Calculated properties

* Ga2 O8 Sb1 Ta1 in Cmmm, n-type conduction: HSE06+SOC maximum PF/τ at room temperature with a Seebeck coefficient of at least 100 μV/K in magnitude 8.3 ×10¹⁰ W/(m K² s)
* MgMnSiO5 in P-1: r2SCAN+U √⟨u_a²⟩ of Si at 298 K 0.057 Å, rms vibrational amplitude of Si in the b direction at 298 K 0.056 Å, u_rms of Si along c at 298 K 0.060 Å, √⟨u_a²⟩ of O at 298 K 0.071 Å, rms vibrational amplitude of O in the b direction at 298 K 0.073 Å, u_rms of O along c at 298 K 0.076 Å
* Ba1 In4 Ir1 in Pmma: r2SCAN lattice vibrational free energy at 50 K 17 meV atom⁻¹, lattice vibrational free energy at 100 K 10 meV atom⁻¹, lattice vibrational free energy at 200 K -20 meV atom⁻¹, lattice vibrational free energy at 298 K -61 meV atom⁻¹, lattice vibrational free energy at 600 K -233 meV atom⁻¹, lattice vibrational free energy at 1000 K -521 meV atom⁻¹
* Sr2Rh5B4 in Fmmm: r2SCAN plasma frequency 3.3 eV, vF,rms 0.38 ×10⁶ m/s, spin-summed Fermi-level DOS 0.43 per eV per atom, λ 0.65, transport e-ph coupling strength (λtr) 0.53, λtr-weighted median phonon energy 23 meV
* As2 Se3 in P-1, n-type conduction: HSE06+SOC highest power factor normalised by the relaxation time at room temperature 7.6 ×10¹⁰ W/(m K² s), highest power factor normalised by the relaxation time at 600 K 17 ×10¹⁰ W/(m K² s), highest power factor normalised by the relaxation time at 900 K 22 ×10¹⁰ W/(m K² s)
* Ca2 Ge1 O4 in Fddd: r2SCAN electronic dielectric constant 3.11, vibrational part of the static dielectric constant 5.62, refractive index 1.76, n_max − n_min 0.012, sub-gap reflectivity R 0.076, electronic part of the polarisability (αel) 9.62 Å³ per formula unit
* rhombohedral AgSbTe2: HSE06+SOC equilibrium electron-hole pair density of the undoped crystal at room temperature 1.7e+20 cm⁻³, equilibrium electron-hole pair density of the undoped crystal at 600 K 2.3e+20 cm⁻³, equilibrium electron-hole pair density of the undoped crystal at 900 K 3.1e+20 cm⁻³
* olivine-type BeAl2O4, T/K = 300: r2SCAN κL along a 20 W/(m K), κ_lat (b axis) 30 W/(m K), κ_lat (c axis) 34 W/(m K); vs observed: thermal conductivity 0.23 W/(cm K) (alexandrite, 300 K), thermal conductivity 0.23 W/(cm K) (olivine, single crystal)
* Cu3 P1 S4 in Pmn21: r2SCAN electronic dielectric constant 8.66, vibrational part of the static dielectric constant 1.28, refractive index 2.94, n_max − n_min 0.083, sub-gap reflectivity R 0.243, electronic part of the polarisability (αel) 23.5 Å³ per formula unit
* YRuGa3 in Pm-3m: r2SCAN enthalpy of formation -0.63 eV per atom
* Li2BeSiO4 in Pc: r2SCAN frequency of the strongest IR mode 895 cm^-1, IR intensity of the most intense mode 663 km/mol, total intensity of the IR-active modes 5331 km/mol, highest polar longitudinal optical phonon frequency 1068 cm^-1
* Ag5 F8 La1 in I-4m2, p-type transport: HSE06+SOC (remark: The holes are so heavy that they may hop rather than move in bands, which the calculation assumes) thermoelectric power at 900 K and a carrier density of 1e+18 cm⁻³ 834 uV/K, thermoelectric power at 900 K and a carrier density of 1e+19 cm⁻³ 635 uV/K, thermoelectric power at 900 K and a carrier density of 1e+20 cm⁻³ 437 uV/K, thermoelectric power at 900 K and a carrier density of 1e+21 cm⁻³ 238 uV/K
* ordered In0.5Ga0.5N in Pmc21, T/K = 600: r2SCAN median mean free path of heat-carrying phonons 98 nm, median group speed of heat-conducting phonon modes 3.0 km s⁻¹, κ-weighted median phonon relaxation time 29 ps
* InSi23 in Pm-3n, at 600 K: r2SCAN median mean free path of heat-carrying phonons 47 nm, median group speed of heat-conducting phonon modes 3.6 km s⁻¹, κ-weighted median phonon relaxation time 13 ps
* Bi2 Ca4 Te1 in I-42d: r2SCAN+rVV10 and r2SCAN Fröhlich polaron constant α of conduction electrons 1.22, electron polaron binding energy 27 meV, m*_pol (electron) 1.2 m_0, αh 0.690, hole polaron stabilization energy 15 meV, hole effective mass including the polaron correction 0.40 m_0
* ordered Hg0.5Zn0.5S in Pmn21, p-type transport: HSE06+SOC thermoelectric power at room temperature and a carrier density of 1e+18 cm⁻³ 535 uV/K, thermoelectric power at room temperature and a carrier density of 1e+19 cm⁻³ 337 uV/K, thermoelectric power at room temperature and a carrier density of 1e+20 cm⁻³ 144 uV/K, thermoelectric power at room temperature and a carrier density of 1e+21 cm⁻³ 46 uV/K